According to LDA, tetragonal CaCdO2 (space group #123) (using the CaCuO2 cell parameters) has a density of states N(E) averaged over approximately EF ± 0.2 eV of 0.132 states/eV per atom.
According to LDA, orthorhombic FeCoNi2 (space group #25) (+1% strain along [001], no Poisson relaxation) has a density of states N(E) averaged over approximately EF ± 0.2 eV of 1.099 states/eV per atom, a mean Fermi speed of 2.504 10⁵ m/s, a spin polarisation in the vicinity of the Fermi level of -66.39 %, a maximum local spin moment of 2.589 Bohr magnetons, an E_strain of 1.309 meV atom⁻¹ and an axial stress under uniaxial loading (tensile positive) of 4.201 GPa.
At the PBEsol level, tetragonal Ag2Cu2Al3 (space group #107) shows a density of states N(E) averaged over approximately EF ± 0.2 eV of 0.216 states/eV per atom.
At the PBEsol level, monoclinic PtRuNi2Si4 (space group #6) shows a density of states N(E) averaged over approximately EF ± 0.2 eV of 0.242 states/eV per atom.
According to r2SCAN, Sn2CGe (space group Pm) (at 12 GPa) has a density of states N(E) averaged over approximately EF ± 0.2 eV of 0.345 states/eV per atom.
According to LDA, tetragonal InH2F (space group #123) has a density of states N(E) averaged over approximately EF ± 0.2 eV of 0.072 states/eV per atom.
According to vdW-DF2, orthorhombic Ag2NiGeO4 (space group #25) ((001) plane strained biaxially by +2%) has a density of states N(E) averaged over approximately EF ± 0.2 eV of 0.234 states/eV per atom, a spin polarisation in the vicinity of the Fermi level of 50.35 % and a maximum local spin moment of 0.861 Bohr magnetons.
At the r2SCAN level, monoclinic OsFeSb3As (space group #6) (+3% strain along [010], no Poisson relaxation) shows a density of states N(E) averaged over approximately EF ± 0.2 eV of 0.189 states/eV per atom.
According to rev-vdW-DF2, monoclinic SnPtTe4 (space group #10) (under uniaxial strain of +1% in the [010] direction) has a density of states N(E) averaged over approximately EF ± 0.2 eV of 0.359 states/eV per atom.
At the PBEsol level, NiCoO2 (space group R-3m) (remark: doubtful) shows a density of states N(E) averaged over approximately EF ± 0.2 eV of 0.482 states/eV per atom.
At the PBE level, orthorhombic Ag5InSn2 (space group #25) ((010) plane strained biaxially by +2.4%) shows a density of states N(E) averaged over approximately EF ± 0.2 eV of 0.326 states/eV per atom, an E_strain of 5.912 meV atom⁻¹ and a half-trace of the in-plane stress tensor (compression negative) of 1.798 GPa.
According to PBEsol, a nanosheet of ZrSnSe3Te (remark: doubtful) has a density of states N(E) averaged over approximately EF ± 0.2 eV of 0.178 states/eV per atom.
At the r²SCAN+SOC level, cubic LiScAuSn (space group #216) shows a density of states N(E) averaged over approximately EF ± 0.2 eV of 0.502 states/eV per atom and a mean Fermi speed of 4.389 10⁵ m/s.
According to LDA, trigonal CrFeAs2 (space group #164) ((0001) plane strained biaxially by +1.5%) has a density of states N(E) averaged over approximately EF ± 0.2 eV of 0.748 states/eV per atom, a mean Fermi speed of 2.915 10⁵ m/s, a spin polarisation in the vicinity of the Fermi level of 48.07 % and a maximum local spin moment of 2.292 Bohr magnetons.
At the PBE level, trigonal Cd2Mn2SeTe3 (space group #156) shows a density of states N(E) averaged over approximately EF ± 0.2 eV of 0.307 states/eV per atom, a spin polarisation in the vicinity of the Fermi level of -2.06 % and a maximum local spin moment of 4.247 Bohr magnetons.
At the PBEsol level, hexagonal AgCu2Sn (space group #187) shows a density of states N(E) averaged over approximately EF ± 0.2 eV of 0.351 states/eV per atom, a mean Fermi speed of 8.756 10⁵ m/s, a Drude ħω_p (rms average over x, y and z) of 7.809 eV, a bare in-plane plasma frequency ωp,ab of 7.914 eV, an ωp ∥ c of 7.596 eV and a mean ρ0 × λ over crystal directions of 8.807 10⁻¹⁶ Ω m².